Computed values

Compound; Space group; Case; Functional; Remark; Result; experiment
iron(II) fluoride (FeF2); -; film with its surfaces parallel to the (001) planes, ~10 Å thick, outermost F replaced by Cl; PBEsol; -; maximum site-projected spin moment 3.563 Bohr magnetons; -
Ba2P7Br; P21/m; As substituting for P (site 5 of 5), 1 in 28; PBEsol; doubtful: the cell isn't fully relaxed; energy of substitution 0.27 eV; -
orthorhombic bismuth tantalate (BiTaO4); Pnc2, orthorhombic; Sn substitutional on Bi, site fraction 1/4; GW (G0W0 from r2SCAN); -; "calculated largest gap near EF 1.466 eV; calculated electronic gap between occupied and empty levels 1.282 eV"; undoped BiTaO4 (phase not stated): band gap 2.7 eV
trigonal zirconium sulfide (Zr2S); P-3m1, trigonal; (11-20) surface plane, 10.6 Å thick; HSE06; -; WF 3.21 eV; -
tetragonal rubidium palladium fluoride (Rb3PdF5); P4/mbm, tetragonal; O substitutional on F (next to 4 Rb), site fraction 1/20; LDA; doubtful: it includes the strain energy of another functional's geometry; energy of substitution 4.43 eV; -
tetragonal U-Co-Al compound U2Co2Al; P4/mbm, tetragonal; Fe substitutional on Co, site fraction 1/12; GAM; doubtful: it includes the strain energy of another functional's geometry; energy of substitution 0.45 eV; -
orthorhombic Au-Al compound AuAl; Pnma, orthorhombic; (100) surface plane, 9.3 Å thick; HSE06; -; calculated band-gap energy 0.00 eV; bulk AuAl (phase not stated): band gap 0 eV (metallic, no gap)
Au3Ag2In3; P63/mcm; Cd substituting for Ag, 1 in 8; PBEsol; -; electronic density of states near the Fermi level (within about 0.4 eV) 0.286 states/eV per atom; -
monoclinic In5N2AsSb2; Cm, monoclinic; (010) surface plane, 4.0 Å thick; N12; -; IP 4.75 eV; -
orthorhombic indium gallium aluminum phosphide (In2GaAl4P7); Imm2, orthorhombic; neutral antisite Al on the In sublattice, 28-site supercell; HSEsol; -; "calculated largest gap near EF 1.980 eV; calculated electronic gap between occupied and empty levels 1.980 eV"; -
MgHgZnTe3; Imm2; -; PBEsol; -; "G_Hill 15.12 GPa; E_VRH 40.54 GPa; Poisson's ratio (Voigt–Reuss–Hill average) 0.340; longitudinal sound velocity vl (polycrystalline) 3.270 km s⁻¹; transverse sound velocity vt of the polycrystalline aggregate 1.609 km s⁻¹; ΘD (elastic) 169.6 K"; -
monoclinic Au-Cu compound Au3Cu; C2/m, monoclinic; Hg substitutional on Au (site 2 of 3), site fraction 1/24; HSE06; -; electronic density of states near the Fermi level (within about 0.4 eV) 0.250 states/eV per atom; -
Sc2Ir5B2Si; P4/mbm; neutral Sc vacancy, 40-atom cell; HSE06; -; electronic density of states near the Fermi level (within about 0.4 eV) 0.198 states/eV per atom; -
tetragonal Ag-Sn compound AgSn; I4/m, tetragonal; (100) surface plane, 10.6 Å thick; PBEsol; -; electronic density of states near the Fermi level (within about 0.2 eV) 0.436 states/eV per atom; -
cubic PtSbAs; P213, cubic; (001) surface plane, 12.4 Å thick; revTPSS; doubtful: it includes the strain energy of another functional's geometry; E_surf 1.00 J m⁻²; -
trigonal Zn6S5Se; P31m, trigonal; neutral antisite Se on the S sublattice (site 1 of 2), 36-site supercell; DD-r2SCANH; -; "calculated largest gap near EF 3.728 eV; calculated electronic gap between occupied and empty levels 3.728 eV"; -